ωB97M(2)//PBE0-D3(BJ) predicts that the gas-phase reaction TiPh(OMe)3 → Ti(OMe)3 + Ph (remark: not checked against measurements) has a bond dissociation enthalpy (BDE) at 298 K of 287.5 kJ/mol.

ωB97M(2)//PBE0-D3(BJ) gives the gas-phase reaction GaH3(NHMe2) → GaH3 + HNMe2 (remark: this method missed its lab check) a bond dissociation enthalpy (BDE) at 298 K of 107.6 kJ/mol.

ωB97M(2)//PBE0-D3(BJ) predicts that the gas-phase reaction AlCl3(OH2) → AlCl3 + H2O (remark: this method missed its lab check) has a bond dissociation enthalpy (BDE) at 298 K of 109.1 kJ/mol.

ωB97M-V//PBE0-D3(BJ) predicts that the gas-phase reaction Rh(EtCp)(CO)2 → Rh(EtCp)(CO) + CO (remark: not checked against measurements; a ground state's spin is unsure) has a bond dissociation enthalpy (BDE) at 298 K of 207.2 kJ/mol, a reaction Gibbs free energy at 298 K and 1 bar of 160 kJ/mol, a reaction Gibbs free energy at 500 K and 1 bar of 127 kJ/mol and a reaction Gibbs free energy at 700 K and 1 bar of 95 kJ/mol.

PBE0-D3(BJ) gives the gas-phase reaction Mn(SiH3)(CO)5 → Mn(SiH3)(CO)4 + CO (remark: this method missed its lab check) a bond dissociation enthalpy (BDE) at 298 K of 191.0 kJ/mol and a reaction entropy at 298 K and 1 bar of 152 J/(mol K).

r2SCAN-D4//PBE0-D3(BJ) gives the gas-phase reaction Zn(allyl)Cl → ZnCl + allyl (remark: not checked against measurements) a bond dissociation enthalpy (BDE) at 298 K of 217.4 kJ/mol.

r2SCAN-D4//PBE0-D3(BJ) gives the gas-phase reaction SeCl(hmds) → SeCl + hmds (hmds: bis(trimethylsilyl)amido) (remark: not checked against measurements) a bond dissociation enthalpy (BDE) at 298 K of 260.9 kJ/mol.

ωB97M-V//PBE0-D3(BJ) predicts that the gas-phase reaction TiMe(OMe)3 → Ti(OMe)3 + Me has a bond dissociation enthalpy (BDE) at 298 K of 231.8 kJ/mol, a reaction Gibbs free energy at 298 K and 1 bar of 175 kJ/mol, a reaction Gibbs free energy at 500 K and 1 bar of 136 kJ/mol and a reaction Gibbs free energy at 700 K and 1 bar of 97 kJ/mol.

PBE0-D3(BJ) predicts that the gas-phase reaction GeH3(NHtBu) → GeH3 + NHtBu (remark: not checked against measurements) has a bond dissociation enthalpy (BDE) at 298 K of 310.7 kJ/mol and a reaction entropy at 298 K and 1 bar of 173 J/(mol K).

r2SCAN-D4//PBE0-D3(BJ) gives the gas-phase reaction CuI → Cu + I a bond dissociation enthalpy (BDE) at 298 K of 276.1 kJ/mol.

ωB97M-V//PBE0-D3(BJ) gives the gas-phase reaction SnMe2(NH2)2 → SnMe(NH2)2 + Me a bond dissociation enthalpy (BDE) at 298 K of 280.0 kJ/mol, a reaction Gibbs free energy at 298 K and 1 bar of 231 kJ/mol, a reaction Gibbs free energy at 500 K and 1 bar of 196 kJ/mol and a reaction Gibbs free energy at 700 K and 1 bar of 162 kJ/mol.

ωB97M-V//PBE0-D3(BJ) predicts that the gas-phase reaction BiH2(NEt2) → BiH2 + NEt2 (remark: not checked against measurements) has a bond dissociation enthalpy (BDE) at 298 K of 152.9 kJ/mol, a reaction Gibbs free energy at 298 K and 1 bar of 102 kJ/mol, a reaction Gibbs free energy at 500 K and 1 bar of 67 kJ/mol and a reaction Gibbs free energy at 700 K and 1 bar of 34 kJ/mol.

ωB97M(2)//PBE0-D3(BJ) predicts that the gas-phase reaction AlMe3(CO) → AlMe3 + CO (remark: this method missed its lab check) has a bond dissociation enthalpy (BDE) at 298 K of 27.3 kJ/mol.

ωB97M-V//PBE0-D3(BJ) gives the gas-phase reaction RhCp(cod) → RhCp + cod (cod: 1,5-cyclooctadiene) (remark: not checked against measurements; unsure, as CCSD(T) disagrees) a bond dissociation enthalpy (BDE) at 298 K of 332.6 kJ/mol, a reaction Gibbs free energy at 298 K and 1 bar of 272 kJ/mol, a reaction Gibbs free energy at 500 K and 1 bar of 230 kJ/mol and a reaction Gibbs free energy at 700 K and 1 bar of 189 kJ/mol.

r2SCAN-D4//PBE0-D3(BJ) predicts that the gas-phase reaction ZrCl3(SH) → ZrCl3 + SH (remark: not checked against measurements) has a bond dissociation enthalpy (BDE) at 298 K of 361.6 kJ/mol.

PBE0-D3(BJ) predicts that the gas-phase reaction GaMeF2 → GaF2 + Me (remark: not checked against measurements) has a bond dissociation enthalpy (BDE) at 298 K of 317.2 kJ/mol and a reaction entropy at 298 K and 1 bar of 147 J/(mol K).